{"formula": "monoclinic Y4ScSe7", "sg": "Cm, no. 8", "case": "neutral scandium-on-yttrium antisite defect (Sc_{Y}) (site 2 of 4), relative to the pure elements, supercell of 36 atoms", "xc": "r2SCAN+D3(BJ)-ATM", "remark": "doubtful: it includes the strain energy of another functional's geometry", "E_form [eV]": 0.60}